First-principles data

According to r2SCAN, HfTa2N in P4/nmm, no. 129 has a net moment of 0.00 μB per atom. According to r2SCAN, Rh5Ge3 in P63/mcm, no. 193 has a net moment of 0.00 μB per atom. At the r2SCAN level, LiLa2NiO6 in R-3, no. 148 shows a net moment of 0.10 μB per atom. At the r2SCAN+rVV10 level, KBa4Sr3Bi3Te3 in P21/m, no. 11 shows a net moment of 0.00 μB per atom. At the r2SCAN level, KAu3Pb6 in P21/m shows a net moment of 0.00 μB per atom. According to r2SCAN, CsNbTeO6 in Imma has a net moment of 0.00 μB per atom. According to PBEsol, Ta12Ag6N5 in C2/m, no. 12 has a net moment of 0.00 μB per atom. At the r2SCAN level, K2Sb4O11 in Pmma, no. 51 shows a net moment of 0.00 μB per atom. According to r2SCAN, MoGe2 in Pnma has a net moment of 0.00 μB per atom. According to r2SCAN, Ti4TaW5N10 in Cm, no. 8 has a net moment of 0.00 μB per atom. According to r2SCAN, LaMoN3 in R3c, no. 161 has a net moment of 0.00 μB per atom. According to HSE06+D3, Ga11N11HF in Pmn21, no. 31 has a net moment of 0.00 μB per atom.